| Formula | Space group | System | Theory | Remark | Result |
|---|---|---|---|---|---|
| otherwise H-passivated Si(110) surface | - | reaction SiH2CH3* → SiH* + CH4(g) (elimination from an adsorbed fragment; the group's CH3 leaves with one of its own H atoms) at two bonded surface atoms (Si-SiH2CH3 and Si-H), surface supercell of 1.25 nm² | rev-vdW-DF2//r2SCAN+rVV10 | not checked against measurements | net reaction energy to the desorbed, separated products 1.70 eV; pre-desorption reaction energy (to adsorbed products) 1.56 eV; E_des of the gaseous product 0.13 eV |
| low-density amorphous structure of InGaZnO₄ at 5.53 grams per cubic centimetre | - | O atom (bonded to 1 In and 2 Ga at 1.85 to 2.15 Å), defect-free, melt-quenched sample 3 | r2SCAN with semicore states | such values missed their lab check; a learned potential made the glass | ¹⁷O C_Q 5.48 MHz |
| amorphous TiO₂ with 4.1 OH nm⁻² after the reaction O-H* + MoO₂Cl₂ → O-MoO₂Cl* + HCl | - | H2 adsorbed, supercell area of 1.46 nm² | HSE06-D3(BJ)//r2SCAN+rVV10 | not checked against measurements; one patch of a glass that a learned potential made; the precursor's own reaction is doubtful | adsorption energy of the intact molecule, negative when bound -0.07 eV |
| amorphous InZnO_x (In/Zn = 1/5) | - | O atom (bonded to 1 In and 3 Zn; 2.95 Å from the defect) at an O vacancy holding one H (charge -1; as H on metal; the missing O was bonded to 4 Zn; nearest metals Zn at 1.8 Å, Zn at 1.9 Å, Zn at 2.2 Å, Zn at 2.8 Å and Zn at 3.4 Å) | LAK on r2SCAN geometries | such values missed their lab check; a learned potential made the glass; it may ionize in a larger cell; metals trap two of the electrons, and in HSE06 such forms are almost never as stable as charge +1 | ¹⁷O C_Q -2.44 MHz |
| the reaction SiF2* → SiF* + F* on Ni-terminated δ-Ni2Si(100) (axes b < a < c) | - | - | harmonic transition-state theory on rev-vdW-DF2 | this method missed its lab check on barriers | decadic logarithm of the forward rate coefficient in s⁻¹ at 200 °C 3.1; decadic logarithm of the forward rate coefficient in s⁻¹ at 300 °C 4.8; decadic logarithm of the forward rate coefficient in s⁻¹ at 400 °C 5.9; common logarithm of the rate constant of the back reaction in s⁻¹ per site, at 300 °C and unit coverages 9.3; log10 of the fraction of gas-phase collisions with the surface that lead to reaction at 300 °C 0.0 |
| amorphous SiO₂ with a surface Si-CH₃ density of 4.1 nm⁻² | - | O atom (in OH; bonded to H, and to C of the surface; donating an H bond to O) of reacted O3 (split into CH3O (with CH3 from the slab, with no bond to the surface) and O2 (on C and Si)), adsorption density 0.69 nm⁻² | r2SCAN+rVV10 | one small patch, and a learned potential made the glass; other products may be lower | oxygen–hydrogen bond length 0.97 Å; d(O–C_surf) 1.37 Å; length of the hydrogen bond donated to oxygen, measured between H and the acceptor 2.12 Å; height relative to the topmost heavy atom of the surface before adsorption -1.1 Å |
| Ru(0001), with a quarter layer of O in hcp hollows (2×2) | - | intact adsorbed CO, coverage 0.99 per nm² | r2SCAN on r2SCAN+rVV10 geometries | - | work function Φ of the adsorbate/substrate system 5.46 eV |
| adsorbate-free Ni(111) surface | - | ordered monolayer of the thiol C4H10S (R-SH → RS* + ½ H2, R = butyl), 4.81 × 10¹⁴ molecules/cm², 1 per cell | BEEF-vdW on rev-vdW-DF2 geometries | this kind of calculation missed its lab check; such changes were mostly too negative | work function difference (coated minus uncoated) -1.47 eV |
| fourth transition state in the aqueous cleavage of the Si-O bond of SiF3-OSi(OH)3 (a cluster model of SiO2) by H3PO4 | - | 3 further explicit waters, etchant at 1 mol/L, associative path; at this point: H transfer | B3LYP-D4/C-PCM | - | Si–O distance to the leaving group 1.963 Å; magnitude of the imaginary wavenumber 361 cm^-1 |
| gaseous GaMe3(NMe3) | - | name: trimethyl(trimethylamine)gallium | ωB97M-V without VV10//ωB97X-D3(BJ) | not checked against measurements | mean static electronic polarisability 17.3 Å^3 |
| Zr→Al substitution (Zr in place of Al) at the Σ3 (112)[11̄0] symmetric tilt GB in CsCl-structure NiAl | - | 0.80 nm² per solute atom | DFT-PBEsol | not checked against measurements | min E_seg vs. substitutional solute in bulk NiAl (E_seg < 0: segregation favored) -0.14 eV |
| Ti adatom on Cu(111) | - | non-reacted adsorption configuration | DFT-PBEsol | the same calculation in r2SCAN+rVV10 missed its lab check | binding energy relative to the free atom (positive = bound) 3.84 eV |
| an O vacancy with added N near the interface of SiO2 on Si3N4 | - | 0.2 Å into the amorphous Si3N4 from interface 1 | DFT-HSE06 | one site in one model; not checked against measurements | energy required to remove the N atom to a free neutral atom at fixed defect charge 0 5.08 eV; Eb(N) at EF = EV of a-Si₃N₄ (vs. free N atom, Eb > 0 means bound) 5.08 eV; energy released on binding a free N atom, with the Fermi level at mid-gap of amorphous Si₃N₄ 5.98 eV |
| fluorinated monoclinic HfO2(-111), with 18.3 F per nm² | - | one impact of a neutral 25 eV Ar atom, incident along the normal, aimed at a point 0.1 Å from the highest Hf atom, on a line that passes 0.54 Å from F 1.8 Å above the top and 0.10 Å from Hf at the top, slab at 0 K, depths below the host's highest atom, negative above it | r2SCAN molecular dynamics | one trajectory, not a mean | E_kin of the slab at 1.2 fs 0.00 eV; E_kin of the slab at 7.1 fs 0.00 eV; E_kin of the slab at 13.1 fs 0.07 eV; E_kin of the slab at 19.7 fs 3.31 eV; E_kin of the slab at 21.4 fs 5.48 eV; E_kin of the slab at 30.5 fs 14.81 eV |
| PtSi(011) surface step from Pt(CH₃)₂* + H* to Pt(CH₃)* + CH₄* (terminating layer Si, crystal axes b < a < c) | - | - | r2SCAN+rVV10//rev-vdW-DF2 | the same calculation in rev-vdW-DF2 missed its lab check; a pose with a barely broken bond is lower; a much lower path may exist | barrier height from the separately adsorbed reactants 1.39 eV |
| polar orthorhombic (Pca21) Hf₀.₅Zr₀.₅O₂ with Sc on 6.25% of the cation sites and compensating vacancies on 1.56% of the O sites | - | -2% biaxial strain relative to the polar phase's (111) plane, lowest-energy orientation for this phase, one Hf₁₅Zr₁₅Sc₂O₆₃ SQS cell | r2SCAN+rVV10 | not checked against measurements | shortest edge length of the pseudo-cubic unit cell 5.011 Å; middle pseudocubic lattice parameter 5.042 Å; longest cell edge in the pseudocubic setting 5.192 Å |
| reaction Sc(MeCp)3* → Sc(MeCp)2* + (MeCp)* on Al/Sc-terminated Al3Sc(111) | - | - | r2SCAN+rVV10//rev-vdW-DF2 | this method puts whole depositions too far uphill | ΔE of reaction with adsorbates at infinite separation -0.76 eV |
| •Si≡Si_3 centre near the interface of Si(001)/SiO₂/ZrO₂ | - | at a depth of 0.6 Å in Si, measured from interface 1 between its upper (001) face and SiO₂ | DFT-HSE06 | one site in one model; this method failed its lab check | vertical charge transition level above the Si VBM (charge +1 → 0) 0.33 eV; relaxation energy after the vertical transition from charge +1 to 0 0.33 eV; mass-weighted structural difference between the equilibrium geometries in charge states +1 and 0 3.2 amu^½ Å |
| molybdenite (MoS₂) | P6₃/mmc | Ru replacing Mo (Ru_Mo) | DFT-HSE06 | less sure for a partly filled d or f shell; a lower state may be missing | (0/-) defect level above the top of the valence band 1.21 eV; (0/-) defect level below the bottom of the conduction band 0.24 eV |
| Ga DB (As_2O back-bonded) near Al₂O₃/GaAs(001) with Ga termination | - | 0.5 Å into the GaAs from interface 2, the lower cation-terminated (001) face of GaAs against Al2O3, total charge +1, reaction: Ga-H + H in a bond of the channel → bare Ga + H2 | HSE06 + transition-state theory with a kT/h prefactor | one path at one site in one model; the bonds that change differ from those named; not checked against measurements | log10(k_reverse [s⁻¹]) at 125 °C, incl. ZPE -0.8; log10(k_reverse [s⁻¹]) at 400 °C, incl. ZPE 5.0 |